DFT (r2SCAN) gives Y3Au4Ge4 (Immm) a nearest-neighbour bond length d(Au–Ge) of 2.55 Å, a nearest-neighbour bond length d(Y–Au) of 3.07 Å and a nearest-neighbour bond length d(Y–Ge) of 3.11 Å.

r²SCAN+rVV10 shifted to the HSE06 gap gives Tl2Ca2US6 (C2/m) a n(0) of 2.44, an electronic contribution to the dielectric constant of 5.97, a refractive index n (λ = 589 nm) of 2.66, a long-wavelength Δn of 0.122, a Δn at 589 nm of 0.168 and a direct absorption onset at α = 1 μm⁻¹ of 2.65 eV.